First-principles data

## In2AlP2Sb (space group P3m1)
DFT-r2SCAN results
formation energy: -0.30 eV/atom

## Pb5C2Ge3 (space group Cm)
r2SCAN+rVV10 results
computed band gap: 0.00 eV

## CsRb2GaF6 (space group P-1)
DFT-r2SCAN results
transverse speed of sound in a polycrystal: 1.312 km/s
elastic Debye temperature: 164.5 K

## Sn3Si7 (tin silicide) (space group I-4m2)
SevenNet-l3i5 (machine-learned potential) results
formation energy: 0.11 eV/atom

## Cu2CdGeSe3S (space group P1)
DFT-r2SCAN results
remark: doubtful: the gap is so narrow that the bands may be inverted
electron effective mass: 0.06 m_e

## Ag2CdGeSe3Te (space group Cm), +0.8% biaxial strain in the (010) plane
DFT-PBEsol results
energy relative to the unstrained cell: 0.811 meV/atom
mean in-plane stress, positive in tension: 0.602 GPa

## BaSrScTaO6 (space group Cm)
HLE16 results
remark: doubtful
electron effective mass: 0.82 m_e

## Cd3HgSeTe3 (space group Pmm2)
DFT-PBEsol results
lowest optical phonon at the zone centre (negative if imaginary): 23.29 cm⁻¹
mean lattice thermal conductivity at 300 K: 1.891 W/(m K)
mean lattice thermal conductivity at 300 K with a single isotope of each element: 1.900 W/(m K)

## Pb3SeTe2 (space group Immm), on the lattice of Ba3SeTe2
DFT-r2SCAN results
remark: without LO-TO splitting
highest zone-center phonon: 76 cm-1

## Rb2BiSbO4 (space group C2)
vdW-DF-cx results
remark: doubtful: it relaxed to a cell whose proportions differ from the given one's by over 8%
volume: 20.2 Å³/atom

## Ge6Se2Te3S (space group C2)
DFT-PBEsol results
lowest optical phonon at the zone centre (negative if imaginary): -42.05 cm⁻¹

## Ag3TaSSe3 (space group R3m)
BLYP results
electron effective mass: 0.43 m_e

## Sr2Zn2Al (space group Immm)
DFT-PBEsol results
longitudinal speed of sound in a polycrystal: 3.915 km/s
transverse speed of sound in a polycrystal: 2.278 km/s
elastic Debye temperature: 255.8 K

## Mg2Hg2SSe3 (space group P3m1)
LDA+SOC results
volume: 25.6 Å³/atom

## C3Si7 (space group R3m)
MACE-MPA-0 (machine-learned potential) results
remark: without LO-TO splitting
highest zone-center phonon: 664 cm-1

## Zr3TiP2Te4 (space group Pm)
r2SCAN+D3(BJ) results
lowest optical phonon at the zone centre (negative if imaginary): 73.39 cm⁻¹

## ZrCo2Al (space group I4/mmm)
DFT-PBEsol results
density of states within about 0.4 eV of the Fermi level: 0.591 states/eV per atom
spin polarisation near the Fermi level: 32.74 %
largest spin moment on one atom: 0.574 μB

## Pb5Se4Te (space group R-3m)
GFN1-xTB (tight binding) results
volume: 26.8 Å³/atom

## silicon (space group C2/m)
DFT-r2SCAN results
shortest distance from Si to its first shell of neighbours: 2.315 Å
longest distance from Si to its first shell of neighbours: 2.414 Å

## Ca2LaLu (space group P4mm)
PET-OMat-S (machine-learned potential) results
shear modulus (Hill average): 11.93 GPa
Young's modulus (Hill average): 30.47 GPa
elastic constant C11: 43.20 GPa
elastic constant C12: 8.06 GPa
elastic constant C13: 18.48 GPa
elastic constant C33: 29.22 GPa

## NbPt2 (space group Immm)
PBEsol+SOC results
computed band gap: 0.00 eV

## triclinic copper tungstate
DFT-r2SCAN results
remark: not the ground state; doubtful: two programs disagree under PBEsol
magnetic moment: 0.17 μB/atom

## Sc2AgP2O (space group C2/m)
DFT-r2SCAN results
density: 4.684 g/cm³
mean distance to the nearest neighbour: 2.228 Å
lattice constant a: 14.23 Å
lattice constant b: 3.857 Å
lattice constant c: 9.786 Å
β of the conventional cell: 133.3 °

## CdLuAlSe3Te (space group P1)
r2SCAN+rVV10+SOC results
remark: doubtful: it includes the strain energy of another functional's geometry
formation energy: -1.05 eV/atom

## Sc3ZnGa3Ge2 (scandium zinc gallium germanide) (space group P-62m)
HSE12 results
computed band gap: 0.00 eV

## Zn2CdHgS3Se (space group Amm2), +2.25% biaxial strain in the (100) plane, other dimensions held
DFT-PBEsol results
computed smallest direct gap: 0.344 eV

## SrZrAu2 (space group P4/mmm)
vdW-DF2 results
formation energy: -0.66 eV/atom

## Fe6AlGaSi4 (iron aluminum gallium silicide) (space group I4/mmm)
HISS results
computed band gap: 0.00 eV

## Cr-Mn-Al compound CrMnAl (space group I4mm)
HISS results
lowest optical phonon at the zone centre (negative if imaginary): 257.8 cm⁻¹

## TaRu5Si4 (space group P4/mmm), at 8 GPa
SCAN+rVV10 results
density of states within about 0.2 eV of the Fermi level: 0.319 states/eV per atom

## ScGaAl2N4 (scandium gallium aluminum nitride) (space group P3m1)
DFT-HSE06 results
computed smallest direct gap: 4.297 eV

## Mg2CdHgSe4 (space group I-4)
AM05 results
longitudinal speed of sound in a polycrystal: 3.677 km/s
transverse speed of sound in a polycrystal: 1.654 km/s
elastic Debye temperature: 183.9 K